Calculated properties

r2SCAN meta-GGA gives an O vacancy near the interface of amorphous HfO2 on amorphous Al2O3 (1.9 Å into the amorphous Al2O3 from interface 2, at a site bonded to 3 Al + 1 Hf, Fermi level at the VBM of amorphous HfO2, against O2 molecules) (remark: one site in one model; a nearby site is lower; a lower state of another sort isn't counted; not converged with the cell's size; a lower structure may be missing; not checked against measurements) an E^f (q = +2) of 0.38 eV.
r2SCAN+rVV10 gives the reaction Si2H5* + H* → SiH2* + SiH4(g) (elimination from an adsorbed fragment; the group's SiH3 leaves with the other site's H, and its Si atom bonds to that site) at two bonded surface atoms (Si-Si2H5 and Si-H) on otherwise H-passivated Si(110) surface (A_cell = 1.25 nm²) (remark: not checked against measurements; a lower path may exist) an energy barrier of 2.88 eV and a reverse barrier from the adsorbed products of 1.36 eV.
rev-vdW-DF2 gives the reaction HCOOH* → HCOO* + H* on Ir(111) precovered with 11.6 F per nm² (1.03 nm² cell) (remark: this method missed its lab check on clean surfaces' barriers; the barrier may be too high, as the path starts above the reactants' lowest state; any barrier to entering the layer is left out) an ETS relative to the gas-phase reactant of -0.70 eV.
r2SCAN+rVV10 gives a free-standing (110) film of 4 cation layers cut from tetragonal (P42/nmc) ZrO2 (indexed on a 3.6 × 3.6 × 5.2 Å cell, bare, held to its symmetry) (remark: not checked against measurements; keeps its phase only while its symmetry is held) an effective coordination number (ECoN) of cation layer 1, counted from the surface (average of the two surfaces) of 5.0 and an effective coordination number (ECoN) of cation layer 2, counted from the surface (average of the two surfaces) of 6.1.
r2SCAN+rVV10//rev-vdW-DF2 gives the reaction Ta(CH3)3Cl* → Ta(CH3)3* + Cl* on Si-terminated TaSi2(10-12) (remark: this method puts whole depositions too far uphill; the surface itself rearranges) a ΔrE for separately adsorbed species of -0.84 eV.
r2SCAN-D4/SMD//B3LYP-D4 predicts that the aqueous oxidation of the Ge-Si bond of Ge(SiH3)2F-SiH3 (a cluster model of SiGe) by peracetic acid (3 further explicit waters, etchant at 1 mol/L, multistep oxidation) (remark: this method missed its lab check; the change with temperature is unreliable; ωB97M-V's barriers for Ge and SiGe are far above those from measured etch rates) has a log10 of the per-bond transition state theory rate in s⁻¹ at 80 °C in 1 M etchant of 2.0.
r2SCAN-D4//ωB97X-D3(BJ) predicts that dissociative electron ionisation of an isolated TaF₅(PH₃) molecule giving neutral TaF₄(PH₃), F⁺ and 2 outgoing electrons (remark: not checked against measurements) has a thermochemical threshold at 0 K of 23.79 eV.
r2SCAN on r2SCAN+rVV10 geometries gives a Ga atom (bonded to 3 C, and to N of the surface) of intact adsorbed GaMe3 on amorphous Si3N4 with 4.3 NH2 and 4.3 NH per nm² (coverage 0.86 per nm²) (remark: one small patch, and a learned potential made the glass; the surface is metastable, as it has a lower form) a Bader effective charge of gallium in the ground state of 1.33 e, a Q_Bader of Ga (final state, incl. core-hole charge) of 1.59 e and an increase in the adsorbate's Bader electron population with the core hole (an overestimate of the charge transfer) of 0.17.
HSE06 ΔSCF on r2SCAN+rVV10 geometries predicts that a surface C atom (bonded to 3 H, and to O of the adsorbate; 0.5 Å above the adsorbate-free surface's top heavy atom) beside reacted O2 (turned into CH3O2 (with CH3 from the slab, on Si)) on amorphous SiO₂ with a surface Si-CH₃ density of 4.1 nm⁻² (surface coverage 0.69 nm⁻²) (remark: its lab check passed, but had no case like this; one small patch, and a learned potential made the glass; other products may be lower) has a C 1s binding energy (referenced to the vacuum level of the adsorbate-free surface, calibrated to one measured line) of 291.86 eV.
LAK on r2SCAN geometries predicts that an O atom (bonded to 3 In and 1 Zn at 1.98 to 2.28 Å) in In-Ga-Zn oxide (amorphous, 5:1:6 metal atomic ratio) (quenched sample no. 3, free of defects) (remark: such values missed their lab check; a learned potential made the glass) has a ¹⁷O NMR quadrupolar coupling parameter C_Q of 2.80 MHz.
LAK on r2SCAN geometries gives an O atom (bonded to 2 In and 1 Zn at 1.97 to 2.10 Å) in In-Ga-Zn oxide (amorphous, 2:1:3 metal atomic ratio) (quenched sample no. 2, free of defects) (remark: such values missed their lab check; a learned potential made the glass) a ¹⁷O NMR quadrupolar coupling parameter C_Q of -4.26 MHz.
PBEsol + non-self-consistent spin-orbit coupling on rescaled r2SCAN geometries predicts that a freestanding 0.72-nm-thick (0001)-oriented thin film of tantalum nitride TaN in P6̄m2 (ordered array of 6.7 oxygen adatoms per nm² on the upper face of 5 atomic layers ending in tantalum on both sides) (remark: a slightly lower magnetic state may exist) has a DOS(EF) normalised by the number of atoms in the conductor of 0.521 states/(eV atom).
r2SCAN + T-matrix and Boltzmann transport gives a Zn interstitial defect in hexagonal GaN (q = +2, w/o free-carrier scattering, directional avg.) (remark: this method missed its lab check on dopants that give free carriers; the defect's scattering is probably a little low) a critical defect density nc for a 10% loss of lattice thermal conductivity (LTC) at room temperature of 4.1e+18 per cm³ and a critical defect density nc for a 50% loss of lattice thermal conductivity (LTC) at room temperature of 5.9e+19 per cm³.
r2SCAN meta-GGA predicts that the Shockley partial of 90° character in gallium arsenide GaAs in F4̄3m (Burgers vector 1/6⟨112⟩, line along ⟨110⟩, glide plane (111), core structure: glide set, with the double-period reconstruction, dipole array with cores 20 Å apart) (remark: the same calculation in HSE06 missed its lab check) has a HOMO position above bulk Ev, both cores considered, bulk bandgap 0.96 eV of 0.20 eV and an energy of the lowest empty state with respect to the top of the bulk valence band, taken over both cores, at a bulk energy gap of 0.96 eV of 0.82 eV.
r2SCAN with semicore states gives a Zn atom (bonded to 4 O at 1.89 to 2.12 Å) in In-Ga-Zn oxide (amorphous, 2:2:1 metal atomic ratio) (quenched sample no. 2, free of defects) (remark: such values missed their lab check; a learned potential made the glass; the sign means little, as η is near 1) a nuclear quadrupole coupling constant C_Q of ⁶⁷Zn of -20.8 MHz.
HSE06 on r2SCAN+rVV10 geometries gives ZrO₂:Ti (Pca2₁, Ti on 6.25% of cation sites) ((001) film, -2% biaxial strain, Zr₃₀Ti₂O₆₄ SQS cell, homogeneous polarization switching via the tetragonal phase) a calculated band gap (at the transition state) of 4.83 eV.
r2SCAN meta-GGA gives polar orthorhombic (Pca21) HfO₂ with Ba on 3.12% of the cation sites and compensating vacancies on 1.56% of the O sites ((111) thin film under -2% epitaxial strain, equal biaxial, one Hf₃₁BaO₆₃ SQS supercell, single-domain, Cartesian 1 along the longest lattice vector of the polar cell, 3 along +P with fluorite as the zero of polarization) (remark: not checked against measurements) an e33 of -1.66 C/m², an e31 of -1.43 C/m², an e32 of -1.74 C/m², an e15 of -0.20 C/m² and an e24 of 0.61 C/m².
PBE0-D3(BJ) predicts that the gas-phase reaction SiMe3(OAc) → SiMe3 + OAc (remark: not checked against measurements) has a bond dissociation enthalpy at 298 K of 482.8 kJ mol⁻¹ and a reaction entropy at 298 K and 1 bar of 187 J/(mol K).
PBE0-D3(BJ)//ωB97X-D3(BJ) predicts that the gas-phase dissociative ionization e⁻ + Sn(OH)(Me-amd) → Sn(Me-amd)⁺ + OH + 2 e⁻ (Me-amd: N,N'-dimethylacetamidinato) (remark: not checked against measurements) has a thermochemical threshold at 0 K of 9.46 eV.
TASK on r2SCAN+rVV10 geometries predicts that arsenic-doped 2H-MoS₂ (P63/mmc) at a doping level of 7.7×10²⁰ atoms/cm³ (2.08% S-site substitution) (layered bulk crystal, periodic neutral dopants, pristine r2SCAN+rVV10 cell, no SOC) (remark: not checked against measurements) has a depth of EF below the valence-band edge for rigid undoped-host bands with the same hole count of 0.400 eV and a density of states at the Fermi energy for a rigid-band model of the pristine host with equal hole density of 3.2e+21 per eV per cm³.
transition-state theory on rev-vdW-DF2//r2SCAN+rVV10 gives the reaction [C4H9S]* + Hf(NMe2)4 → NMe2* + [C4H9S]Hf(NMe2)3 (Hf(NMe2)4 = tetrakis(dimethylamido)hafnium) at a full inhibitor layer of butanethiol (bound by BuSH → C4H9S* + ½ H2; 6.1 per nm²) on bare Co(0001) (1.47 nm² cell, gas at 10 Pa) (remark: not checked against measurements; a surface atom is drawn up, over an unknown barrier; an inhibitor lifts off the surface, over an unknown barrier; from a constrained structure, not a true saddle; the final products' energy is unknown; with estimated vibrations) a log10(r_net / s⁻¹) per site at 150 °C, competing reactions neglected of -58.1, a log10(r_net / s⁻¹) per site at 250 °C, competing reactions neglected of -48.1 and a log10(r_net / s⁻¹) per site at 350 °C, competing reactions neglected of -41.2.
RPBE//rev-vdW-DF2 gives the reaction Ti(cyclo[CCHCHCHCH])(CH3)2(Cp)* → Ti(CH3)2(Cp)* + cyclo[CCHCHCHCH]* on Si-terminated C54-TiSi2(111) (remark: the path may rise further; only an estimate, as no saddle converged) an activation energy from the adsorbed reactant of 1.08 eV.
RPBE on rescaled rev-vdW-DF2 geometries gives S_Si in RhSi(011) (MnP type, Si termination, depth 2.6 Å) (lattice constants ordered b < a < c) (remark: the same calculation in rev-vdW-DF2 missed its lab check on pure metals; reference state: run without spin, though it may be magnetic) a segregation energy relative to the equivalent site 4.2 Å below the surface (negative if this site is favored) of 0.40 eV.
optB88-vdW//rev-vdW-DF2 predicts that SiH₂N(CH₃)₂(ads) → N(CH₃)₂(ads) + SiH₂(ads) on Mo(110) (remark: the same calculation in rev-vdW-DF2 missed its lab check) has an activation energy from the adsorbed reactant of 0.46 eV.
r2SCAN-D4/SMD//B3LYP-D4 predicts that H₃PO₄ attack on Si(OH)₂F-OH in water with cleavage of the Si-O bond (3 additional explicit H₂O, etchant at 1 mol L⁻¹, associative reaction path) (remark: this method missed its lab check; the change with temperature is unreliable) has a log10 of the per-bond transition state theory rate in s⁻¹ at 80 °C in 1 M etchant of 5.6 and a log10 of the per-bond transition state theory rate in s⁻¹ at 160 °C in 1 M etchant of 5.1.
HSE06 hybrid DFT predicts that an O vacancy near the interface of monoclinic HfO₂(001) on amorphous SiO₂ (2.5 Å into the monoclinic HfO2 from interface 1, total charge 0, reaction: among the atoms of the O vacancy + H2, a step that breaks Hf-H and forms Hf-H and Hf-H) (remark: one path at one site in one model; a more direct path may be much lower; the start was held apart, and is no minimum; a doubtful saddle; no saddle lies above both ends; not checked against measurements) has an ETS − EIS of 0.00 eV.
ωB97X-D3(BJ) predicts that the gas-phase abstraction pathway from IrCl(CO)₃ + H to Ir(CO)₃ + HCl has a Hirshfeld partial charge on the Ir atom of the first product of -0.07 e, a length of the newly formed H–Cl bond in the second product of 1.28 Å and a Mayer's bond order for the new hydrogen-chlorine bond in the second-listed product of 0.99.
r2SCAN ΔSCF on r2SCAN+rVV10 geometries predicts that a surface Ru atom (bonded to 6 Al and 4 Ru, and to C of the adsorbate; 0.1 Å above the adsorbate-free surface's top heavy atom; one of 2 alike) beside reacted InMe3 (split into CH3In (on Al and Ru) and 2 × CH3 (on Al and Ru)) on clean RuAl(110) surface (surface coverage 1.00 nm⁻²) (remark: its lab check passed, but had no case like this; its calibration, in a metal, may not carry over; other products may be lower) has a BE(Ru 3d5/2) relative to the Fermi edge with single-line experimental calibration of 278.79 eV.
HISS gives one added water molecule (whole or as two hydroxyls) in amorphous In-Ga-Zn oxide (In:Ga:Zn = 1:3:6) (at a site beside a void where it rests at charge 0 as two hydroxyls, with O bonded to Zn at 2.02 Å, Zn at 2.12 Å, In at 2.28 Å, and O bonded to Zn at 1.97 Å, Ga at 1.99 Å, Fermi level at the conduction band minimum, against water vapour) (remark: a learned potential made the glass; not checked against measurements, and a related check on crystals missed; without dispersion; one site in one model) a defect formation energy E^f[X^q] for q = 0 of -1.06 eV.
ωB97M-V//ωB97X-D3(BJ) predicts that gaseous Te2 (name: ditellurium) (remark: spin-contaminated) has a cation relaxation energy (E_relaxed − E_neutral geometry) of 0.01 eV.
r2SCAN+rVV10 gives HBr adsorbed on bare Ni(111) (coverage 1.20 per nm², intact) (remark: at best metastable, as a reacted form is lower in r2SCAN+rVV10) a deformation energy of the surface of 0.04 eV, an adsorbate deformation energy of 0.00 eV, an adsorbate-surface interaction energy E_int at the adsorbed geometry of -0.45 eV, a non-local dispersion part of the adsorption energy of -0.20 eV, a zero-point vibrational energy difference upon adsorption of 0.02 eV and a highest-frequency harmonic mode of the adsorbate of 2471 cm-1.
r2SCAN+rVV10//rev-vdW-DF2 gives the reaction SiCl2OC(CH3)(CHC(CH3)(O))* → acac* + SiCl2* on Si-terminated NiSi2(111) (acac: acetylacetonate) (remark: the same calculation in rev-vdW-DF2 missed its lab check) an activation energy from the adsorbed reactant of 1.76 eV.